DFT (r2SCAN) gives Cs₄Bi₂O₅ [Cm, No. 8] (remark: doubtful: two programs disagree under PBEsol) a CBM effective mass of 1.26 mₑ. DFT-PBEsol predicts that Lu₂NbVO₈ [C2, No. 5] has a CBM effective mass of 2.62 mₑ. hybrid DFT (HSE06) predicts that β-NaS has a CBM effective mass of 0.53 mₑ. DFT-PBEsol predicts that GaScInN3 [Cc] (remark: doubtful: it relaxed to a cell whose proportions differ from the given one's by over 8%) has a CBM effective mass of 0.31 mₑ. DFT (LDA) gives a 2D sheet of MoSSe [R3m, No. 160] (thickness of 2 layers) (remark: doubtful) a CBM effective mass of 0.69 mₑ. DFT (r2SCAN) predicts that LaY3Ni4O10 [Pm] has a CBM effective mass of 2.24 mₑ. MS0 predicts that SiSTe [P21/c] has a CBM effective mass of 0.59 mₑ. DFT (r2SCAN) gives ZnHfN2 [I-42d] a CBM effective mass of 0.61 mₑ.